According to r²SCAN, La4Ga3Ge in Pmm2, #25 (remark: the magnetic order is undecided) has a magnetic moment of 0.18 μ_B/atom.
At the r2SCAN+rVV10 level, NaLiZnS2 in P3m1, #156 shows a magnetic moment of 0.00 μ_B/atom.